First-principles data

- Si dangling bond (backed by three C) with added SH near the interface of SiO2 on the polar faces of 4H-SiC, interface 1 (SiO2 on the silicon face, (0001), of 4H-SiC), 0.8 Å into the 4H-SiC: DFT-HSE06 (remark: one site in one model; one charge is only metastable; a lower structure may be missing; the passivant also bonds to other atoms; this method missed its lab check) transition level above valence band of 4H-SiC (+2/+1) -0.28 eV